## AuCu, (110) film, about 10 Å thick, with Ti for the outermost Au
PBEsol results
avg. NN distance rNN: 2.606 angstrom
nearest-neighbor distance between a substituted site and the rest of the film: 2.627 angstrom

## dhcp Co (P63/mmc), (0001)-oriented surface, d_slab = 9.9 Å
PBEsol results
avg. NN distance rNN: 2.406 angstrom
extent of the slab's atomic coordinates along the surface normal: 7.870 angstrom
separation of the closest pair of atoms: 2.394 angstrom

## FePtSi2 (P21), (001)-oriented surface, d_slab = 4.7 Å
PBEsol results
remark: doubtful
avg. NN distance rNN: 2.320 angstrom
extent of the slab's atomic coordinates along the surface normal: 2.831 angstrom
separation of the closest pair of atoms: 2.286 angstrom

## In2Al3GaSe4S2, two-dimensional crystal
r2SCAN results
avg. NN distance rNN: 2.418 angstrom
thickness between the outermost atoms: 5.239 angstrom
lattice constant a: 3.788 angstrom
b lattice parameter: 19.71 angstrom
mean Ga–neighbor distance (4 nearest neighbors): 2.464 angstrom
mean Al–neighbor distance (4 nearest neighbors): 2.448 angstrom

## CuPt-ordered In2AsSb (R3m), (11-20) surface, 6.7 Å film
r2SCAN results
avg. NN distance rNN: 2.687 angstrom
extent of the slab's atomic coordinates along the surface normal: 5.212 angstrom
separation of the closest pair of atoms: 2.615 angstrom

## PdNiGeSi (Pmn21), (010)-oriented surface, d_slab = 11.5 Å
PBE results
avg. NN distance rNN: 2.383 angstrom
extent of the slab's atomic coordinates along the surface normal: 10.61 angstrom
separation of the closest pair of atoms: 2.295 angstrom

## SrAg2Hg (Cmcm), (001)-oriented surface, d_slab = 3.8 Å
PBE results
avg. NN distance rNN: 2.960 angstrom
extent of the slab's atomic coordinates along the surface normal: 2.758 angstrom
separation of the closest pair of atoms: 2.758 angstrom

## B2 RuTi (Pm-3m), (110) surface, 6.5 Å film
PBE results
avg. NN distance rNN: 2.617 angstrom
extent of the slab's atomic coordinates along the surface normal: 4.331 angstrom
separation of the closest pair of atoms: 2.577 angstrom

## BiSb3 (R3m), (11-20)-oriented surface, d_slab = 8.8 Å
PBEsol results
avg. NN distance rNN: 2.920 angstrom
extent of the slab's atomic coordinates along the surface normal: 6.984 angstrom
separation of the closest pair of atoms: 2.881 angstrom

## W2GeSi3 (Amm2), (010)-oriented surface, d_slab = 4.6 Å
PBEsol results
avg. NN distance rNN: 2.549 angstrom
extent of the slab's atomic coordinates along the surface normal: 3.062 angstrom
separation of the closest pair of atoms: 2.521 angstrom

## Co3Cu2 (C2/m), (001)-oriented surface, d_slab = 11.8 Å
PBEsol results
avg. NN distance rNN: 2.398 angstrom
extent of the slab's atomic coordinates along the surface normal: 10.95 angstrom
separation of the closest pair of atoms: 2.352 angstrom

## BaNi2AsP (I4mm), (100)-oriented surface, d_slab = 4.0 Å
PBEsol results
avg. NN distance rNN: 2.354 angstrom
extent of the slab's atomic coordinates along the surface normal: 3.657 angstrom
separation of the closest pair of atoms: 2.144 angstrom